Simulation summary

Task: estimate the r²SCAN result for YNbO4 (P2/c) (remark: doubtful: it includes the strain energy of another functional's geometry).
Answer: formation energy -3.40 eV per atom

Q: What does GGA-PBE give for ordered Ge2.5Si0.5N4 (Pm)?
A: The lattice constant a is 8.039 Å, the lattice constant b is 3.081 Å and the lattice constant c is 8.055 Å.

Task: estimate the GGA-PBEsol result for SiSe2 (I-42d).
Answer: density 4.058 g/cm³, mean distance to the nearest neighbour 2.295 Å, lattice constant a 5.792 Å, lattice constant c 9.077 Å and mean distance from Se to its 2 nearest neighbours 2.295 Å
In experiments on SiSe2 (Ibam), the density is 3.65 g/cm³.

Task: estimate the HSE result for hexagonal WSi2.
Answer: theoretical band gap 0.43 eV
Experiment gives WSi2 (hexagonal, P6222) a band gap of 0.4 eV (film, thermal gap from intrinsic region above 800 K, metastable phase, sheet resistivity vs temperature).

Q: What does GGA-PBE give for YScAl2O6 (R32)?
A: The theoretical band gap is 4.00 eV.

Task: estimate the MACE-MPA-0 (machine-learned potential) result for the (0001) face of hcp Cd (P6_3/mmc) (5.6 Å slab).
Answer: surface energy 0.22 J/m²
Experiment gives Cd (phase not stated) a mean surface energy of 0.67 J/m² (573 K).

Task: estimate the PET-OMat-S (machine-learned potential) result for InGaNAs (P3m1).
Answer: elastic constant C44 27.12 GPa

Task: estimate the GGA-PBEsol result for InGaN2 (P3m1).
Answer: lattice constant a 3.351 Å and lattice constant c 10.99 Å

Task: estimate the MACE-MPA-0 (machine-learned potential) result for the (11-20) surface of MgSnCS (R3m) (3.8 Å film).
Answer: surface energy 0.44 J/m²

Q: What does SevenNet-0 (machine-learned potential) give for Au2AlSn (P-6m2) (remark: doubtful: it relaxed to a cell whose proportions differ from the given one's by over 8%; without LO-TO splitting)?
A: The highest zone-center phonon frequency is 166 cm⁻¹.

Task: estimate the PET-OMat-S (machine-learned potential) result for ordered AlAs0.5Sb0.5 (R3m).
Answer: volume 26.8 Å³ per atom

Task: estimate the GGA-PBEsol result for TiNbAl6 (C2/m) (remark: doubtful: it includes the strain energy of another functional's geometry).
Answer: formation energy -0.41 eV per atom